Computed values

Calculations on B substituting for one Rh atom at a depth of 3.7 Å in Rh(100) (B relaxes off the site) with rev-vdW-DF2 yield a B height above the topmost atoms of the clean surface of -3.73 angstrom, a shift of B from its lattice site of 1.22 angstrom, a r(B–nearest Rh) of 2.05 angstrom, a Bader charge on B of 0.29 e and a maximum atomic displacement d_max in the host of 0.06 angstrom.